- interstitial N at the (101) twin boundary in C54 TiSi2, 1.24 solute atoms per nm², with a the shortest axis and c the longest: RPBE (remark: not checked against measurements) ΔE_seg, most stable site, referenced to the like site in bulk TiSi2 (negative for binding) -0.38 eV